First-principles data

GGA-PBEsol run on ordered LiI₀.₈₇₅Cl₀.₁₂₅ [#225] finished: computed band gap Eg = 3.63 eV
LAK run on B2 YZn finished: computed band gap Eg = 0.00 eV; vs observed: band gap = 0 eV (a metal, no gap)
HSE06@PBE run on gallium borate [#167], fixed LuBO₃ cell finished: computed band gap Eg = 2.77 eV
DFT-LDA run on zinc-blende InP [F-43m], -1% uniaxial strain along [111] finished: computed band gap Eg = 0.68 eV; vs observed: unstrained InP (zinc blende, F-43m): band gap = 1.34 eV (300 K)